1. Fr4HfTe4 in Fmm2: DFT (PBEsol) volume 51.0 Å³/atom
2. Ag3ScAl2O6 in C2/m: BEEF-vdW volume 12.4 Å³/atom
3. Rh5Zn4Si(1 1 0) slab in P4/mmm, 8.3-Å-thick slab: HSE06 hybrid DFT calculated band gap 0.00 eV
4. MgHN(1 1 0) slab in Ama2, 7.0-Å-thick slab: LAK electron affinity 2.38 eV
5. Co3PtAl4 in R3: HSE06 hybrid DFT (remark: doubtful) volume 13.5 Å³/atom
6. Ti3TaAl2C2(11-20) slab in P3m1, 4.6-Å-thick slab: HSE06 hybrid DFT calculated band gap 0.00 eV
7. delafossite ScCuO2(11-20) slab in R-3m, 6.4-Å-thick slab: r2SCAN+D3(BJ)-ATM electron affinity 1.77 eV
8. BiTeO3I in P21/c, neutral missing oxygen atom (site 1 of 3), 24-site supercell: evGW@r2SCAN calculated widest gap near the Fermi level 3.195 eV, calculated gap between filled and empty levels 3.195 eV
9. gamma-indium(II) selenide in R3m, 2D form, 1L nanosheet: PBEsol+D3 cleavage energy 0.35 J/m2
10. Rh3Sn in Fmmm: SOGGA volume 14.7 Å³/atom
11. nickel orthogermanate in Fd-3m, substitutional selenium impurity at the nickel site, 12.5% Se substitution: DFT (PBEsol) calculated gap between filled and empty levels 0.000 eV
12. Cu5In(1 0 0) slab in Cmmm, 5.7-Å-thick slab: DFT (PBEsol) surface energy 1.46 J/m2
13. Zr2CoNi2PdGe3 in Amm2: PET-OMat-S (machine-learned potential) energy of formation -0.58 eV/atom
14. Sc4WRu5(1 1 0) slab in P4/mmm, 6.6-Å-thick slab: HSE06 hybrid DFT calculated band gap 0.00 eV
15. CoPtCu4 in P-3m1, (10-10) surface, 6.7 Å film: DFT-LDA (remark: doubtful: it includes the strain energy of another functional's geometry) surface energy 2.44 J/m2
16. nickel(II) molybdate(1 1 0) slab in Cmcm, 4.7-Å-thick slab: DFT (PBEsol) largest spin moment on one atom 1.475 μB
17. HfZrMoZn in P4mm, neutral Zn vacancy, 32-atom cell: HSE06 hybrid DFT density of states within about 0.4 eV of the Fermi level 0.692 states/eV per atom
18. Ti6C5F in C2/m, substitutional oxygen impurity at the carbon site (site 2 of 3), 1 in every 20 substituted: BEEF-vdW (remark: doubtful: it includes the strain energy of another functional's geometry) substitution energy -3.37 eV
19. Hf4PtPd in P4/mmm: HSE06 hybrid DFT energy of formation -0.70 eV/atom
20. PdAu2 in R-3m, (11-20) surface, 4.3 Å film: r2SCAN meta-GGA (remark: doubtful) density of states within about 0.2 eV of the Fermi level 0.640 states/eV per atom
21. RbK4F5(1 1 0) slab in C2/m, 10.8-Å-thick slab: HSE06 hybrid DFT electron affinity 0.83 eV
22. InAl2N2P in Cm, neutral phosphorus interstitial, 36-atom supercell, elemental reference states: PET-OMat-S (machine-learned potential) defect formation energy 2.99 eV
23. silver metaborate(1 1 0) slab in I-42d, 4.9-Å-thick slab: GW (G0W0@r2SCAN) calculated smallest direct gap 4.325 eV
24. Zr4HfWPd2Si8 in Cm: SevenNet-0 (machine-learned potential) (remark: doubtful: it relaxed to a cell whose proportions differ from the given one's by over 8%) energy of formation -0.66 eV/atom